Computed values

perovskite SrZrO3 with 1 Sc for Zr and 1 F for O in 8 formula units, lowest arrangement found, stress-free, space group P1 by HSE06 on r²SCAN+rVV10 geometries (remark: not checked against measurements) → calculated E_gap 5.32 eV
otherwise clean Si(001)-2×1, strained by +1.5% in its plane, reaction SiH2* → SiH* + H* (decomposition of an adsorbed fragment; the group's H moves to a surface Si atom that is two bonds from its site) bridging the two atoms of one dimer (Si and Si), 2.44 nm² cell by transition-state theory on RPBE//r²SCAN+rVV10 (remark: r2SCAN+rVV10 missed its lab check on barriers; the path was followed in a higher electronic state) → log k (base 10, s⁻¹), 400 °C 5.6, log k (base 10, s⁻¹), 600 °C 7.3, log k (base 10, s⁻¹), 800 °C 8.4, log k (base 10, s⁻¹), 1000 °C 9.1
[TiF2(H2O)4]²⁺ + e⁻ ⇌ [TiF2(H2O)4]⁺ couple (aq) by PBE0-D3(BJ)/SMD//B3LYP-D4 with no outer waters and a literature proton hydration energy (remark: the same calculation in ωB97M-V/SMD missed its lab check; the method's mean absolute error on like measurements is 0.38 V) → E°_red (vs. SHE) 0.95 V
solid Mg2(thd)2(dmamp)2, 1 formula unit per primitive cell of the P-1 molecular crystal by rev-vdW-DF2 → wavenumber of the softest optical mode at Γ 25 cm⁻¹